{"compound": "V-Ir-Al compound VIrAl2", "space_group": "Fm-3m", "method": "r²SCAN-L", "remark": "doubtful: it includes the strain energy of another functional's geometry", "E_f [eV atom⁻¹]": -0.69}
{"compound": "Hf2Sn3Se10 (hafnium tin selenide)", "space_group": "C2/m", "method": "rVV10", "mean interlayer spacing ⟨d⟩ [Å]": 6.062}
{"compound": "AlAs (aluminum arsenide)", "system": "Ni_Al, 1 out of 16", "method": "HSE", "calculated widest gap in the density of states around EF [eV]": 0.799, "calculated E_LUMO − E_HOMO [eV]": 0.752, "total spin moment per cell [Bohr magnetons]": 3, "largest atomic spin magnetic moment [Bohr magnetons]": 1.436, "observed": "undoped AlAs (F-43m): band gap = 2.16 eV (approximate)"}
{"compound": "rocksalt ZrN", "system": "Ag_Zr, 1 out of 27", "method": "rev-vdW-DF2", "DOS near EF (about ±0.4 eV) [states/eV per atom]": 0.291}
{"compound": "BeLa3AlS7 (beryllium lanthanum aluminum sulfide)", "space_group": "P6_3", "system": "Bi_S (site 1 of 3), 1 out of 28", "method": "r²SCAN", "total spin moment per cell [Bohr magnetons]": 1, "largest atomic spin magnetic moment [Bohr magnetons]": 0.193}
{"compound": "CaTl2I4 (calcium thallium iodide)", "space_group": "C2/m", "system": "(1 0 0) surface plane, film 19.6 angstroms in thickness", "method": "TM", "remark": "doubtful: the cells may differ in a second way, such as a distortion that only some of them made, so their differences needn't come from the stated change", "CBM depth below vacuum [eV]": 2.98}
{"compound": "Hg2Mg2SeS3", "space_group": "Pm", "method": "PET-OMAD-S (machine-learned potential)", "transverse elastic wave velocity in the polycrystal [km/s]": 1.677, "θD from the mean sound velocity [K]": 193.4}
{"compound": "SrBi2ZrO6", "space_group": "R3", "system": "Sb substituting for Bi (site 2 of 2), 1 in 8", "method": "GGA-PBEsol", "substitutional energy [eV]": 0.00}